- HgBi2O6 [P42/mnm]: r²SCAN volume 14.4 Å³/atom
- HfSn3O8 [Pm]: vdW-DF-cx calculated smallest direct gap 2.174 eV